Q: What does r2SCAN meta-GGA give for HfCu2Al5 (I4/mmm)?
A: The shear modulus is 76.3 GPa, the Young's modulus is 190 GPa, the Poisson ratio is 0.24, the density is 6.15 g/cm³, the hydrostatic bulk modulus is 123 GPa and the universal anisotropy index is 0.48.

Task: estimate the r2SCAN meta-GGA result for NbRhPt<sub>4</sub> (C2/m).
Answer: shear modulus 105 GPa, Young's modulus 279 GPa, Poisson ratio 0.33, density 17.7 g/cm³, hydrostatic bulk modulus 272 GPa and universal anisotropy index 0.45

Q: What does r2SCAN meta-GGA give for LaPt<sub>2</sub>SnSi (P4/nmm)?
A: The shear modulus is 40.1 GPa, the Young's modulus is 109 GPa, the Poisson ratio is 0.36, the density is 11 g/cm³, the hydrostatic bulk modulus is 131 GPa and the universal anisotropy index is 0.76.

Task: estimate the r2SCAN meta-GGA result for Ba5Al5Sb (P-6m2).
Answer: shear modulus 21.1 GPa, Young's modulus 51.9 GPa, Poisson ratio 0.23, density 4.40 g/cm³, hydrostatic bulk modulus 31.8 GPa and universal anisotropy index 0.13